Compound; Symmetry; Functional; Remark; Mixing enthalpy with respect to P4/mmm W₂CoNi₄Cu and P4/mmm Mo₂CoNi₄Cu [meV atom⁻¹]
Co1 Cu1 Mo1 Ni4 W1; I4mm; r2SCAN meta-GGA; doubtful: it includes the strain energy of another functional's geometry; -15.67